{"compound": "monoclinic As2Se3", "space_group": "P21/c", "system": "interstitial Cl", "method": "r²SCAN+rVV10", "remark": "the guest may have taken a host atom's site; this charge state isn't settled", "Bader charge of the Cl atom (defect charge +3) [e]": -0.47}